Computed values

[HSE06 on r2SCAN geometries] InGaZnO4 with an amorphous structure, Zn atom (bonded to 4 O; 2.99 Å from the defect) at an O vacancy (charge +2; the missing O was bonded to 1 In and 2 Ga; nearest metals In at 2.1 Å, Ga at 2.6 Å, Ga at 2.7 Å, Ga at 2.8 Å and Zn at 3.0 Å) (remark: such values missed their lab check; a learned potential made the glass; includes a lasting rearrangement of the glass): ⁶⁷Zn quadrupole coupling constant (C_Q) = 31.6 MHz